C2TaZr (R-3m)
functional: DFT-PBEsol
mass density: 10.47 g/cm3
decomposition energy (negative if stable): -18 meV/atom
DOS at E_F: 0.28 per eV per atom

KBaGa (Cmcm)
functional: DFT-r2SCAN
mass density: 2.69 g/cm3
decomposition energy (negative if stable): 51 meV/atom
E_coh: 2.18 eV atom⁻¹
DOS at E_F: 0.63 per eV per atom

Co2NTa4 (Fd-3m)
functional: DFT-r2SCAN
mass density: 14.77 g/cm3
decomposition energy (negative if stable): -32 meV/atom
E_coh: 7.13 eV atom⁻¹
DOS at E_F: 0.49 per eV per atom

KCu2Mg2V3O12 (C2/c)
functional: r²SCAN+U
mass density: 3.78 g/cm3
decomposition energy (negative if stable): 13 meV/atom

BiInS2 (P21/m)
functional: r²SCAN+rVV10
mass density: 6.10 g/cm3
decomposition energy (negative if stable): 23 meV/atom
E_coh: 3.39 eV atom⁻¹
DOS at E_F: 0.01 per eV per atom

LiNbO3-type LiO3Ta
functional: DFT-r2SCAN
mass density: 7.45 g/cm3
decomposition energy (negative if stable): -38 meV/atom
E_coh: 6.56 eV atom⁻¹
experiment: density 7.451 g/cm³ (trigonal, 293 K)

ZnAl2Te4 (I-4)
functional: DFT-r2SCAN
mass density: 4.81 g/cm3
decomposition energy (negative if stable): -15 meV/atom
experiment: density 4.95 g/cm³ (defect chalcopyrite (uncertain))

T2-phase B2GeTa5
functional: DFT-r2SCAN
mass density: 14.64 g/cm3
decomposition energy (negative if stable): -45 meV/atom
E_coh: 7.66 eV atom⁻¹
DOS at E_F: 0.30 per eV per atom

Ga2Al4O8(O2) (Pnnm)
functional: DFT-r2SCAN
mass density: 3.52 g/cm3
decomposition energy (negative if stable): 111 meV/atom
E_coh: 5.64 eV atom⁻¹

CaBe13 (Fm-3c)
functional: DFT-r2SCAN
mass density: 1.94 g/cm3
decomposition energy (negative if stable): -71 meV/atom
E_coh: 3.78 eV atom⁻¹
DOS at E_F: 0.10 per eV per atom
experiment: density 1.904 g/cm³ (X-ray density)

HfOS (P2_13)
functional: DFT-r2SCAN
mass density: 8.23 g/cm3
decomposition energy (negative if stable): -3 meV/atom
E_coh: 6.88 eV atom⁻¹

Sc2GeTe (P63/mmc), no spin
functional: r²SCAN+rVV10
mass density: 5.20 g/cm3
E_coh: 4.96 eV atom⁻¹
DOS at E_F: 0.154 per eV per atom

SrPd4Sb2 (P42/mnm)
functional: DFT-r2SCAN
mass density: 8.91 g/cm3
decomposition energy (negative if stable): 31 meV/atom
E_coh: 4.00 eV atom⁻¹
DOS at E_F: 0.46 per eV per atom

KSbS2 (P21/c)
functional: r²SCAN+rVV10
mass density: 3.36 g/cm3
decomposition energy (negative if stable): 40 meV/atom
E_coh: 3.30 eV atom⁻¹
experiment: KSbS2 (C2/c): density 3.19 g/cm³ (direct density measurement)

AgBaP (P6_3/mmc)
functional: DFT-r2SCAN
mass density: 5.84 g/cm3
decomposition energy (negative if stable): -64 meV/atom
E_coh: 3.65 eV atom⁻¹

Nb2MnFe3 (P63/mmc)
functional: DFT-r2SCAN
mass density: 8.22 g/cm3
decomposition energy (negative if stable): 36 meV/atom
E_coh: 5.05 eV atom⁻¹
DOS at E_F: 0.76 per eV per atom